{"compound": "hexagonal SnGe", "space_group": "P-6m2", "method": "DFT-LDA", "formation energy per atom [eV atom⁻¹]": 0.05}